First-principles data

Task: estimate the LDA result for ZrSe$_3$ (P2$_1$/m, No. 11) (-1.5% biaxial strain parallel to (001)).
Answer: D(E) averaged from about 0.2 eV below to about 0.2 eV above E$_F$ 0.087 states/eV per atom

Task: estimate the LDA result for Mg$_2$LiNi (P4/mmm, No. 123).
Answer: D(E) averaged from about 0.2 eV below to about 0.2 eV above E$_F$ 0.554 states/eV per atom

Task: estimate the BEEF-vdW result for Mo$_2$C (P-3m1, No. 164).
Answer: D(E) averaged from about 0.2 eV below to about 0.2 eV above E$_F$ 0.505 states/eV per atom and mean carrier speed at the Fermi energy 6.039 10⁵ m/s

Q: What does BEEF-vdW give for ordered Rb$_{0.5}$Na$_{0.5}$GaSi (P4mm, No. 99) (remark: doubtful)?
A: The D(E) averaged from about 0.2 eV below to about 0.2 eV above E$_F$ is 0.156 states/eV per atom.

Task: estimate the LDA result for ordered Sn$_{0.5}$Ge$_{0.5}$ (R-3m, No. 166) (-2% biaxial strain parallel to (0001)).
Answer: D(E) averaged from about 0.2 eV below to about 0.2 eV above E$_F$ 0.182 states/eV per atom and mean carrier speed at the Fermi energy 5.913 10⁵ m/s

Task: estimate the HSE06+D3(BJ) result for SbO$_2$At (Cmcm, No. 63) ((001) in-plane biaxial strain of +2%, no out-of-plane cell relaxation) (remark: doubtful).
Answer: D(E) averaged from about 0.2 eV below to about 0.2 eV above E$_F$ 0.189 states/eV per atom

Task: estimate the r2SCAN+SOC result for Zr$_4$RuAlC$_2$ (P-6m2, No. 187).
Answer: D(E) averaged from about 0.2 eV below to about 0.2 eV above E$_F$ 0.594 states/eV per atom

Q: What does PBEsol give for W$_2$VMoC$_4$ (R3m, No. 160) (at the lattice parameters of Ti$_2$VMoC$_4$)?
A: The D(E) averaged from about 0.2 eV below to about 0.2 eV above E$_F$ is 0.530 states/eV per atom.